First-principles data

bond-order (force field) run on ZnCdTe2 (space group Pm) finished: energy relative to the composition-weighted average of ZnTe and CdTe in their R3m forms = 5.563 meV per atom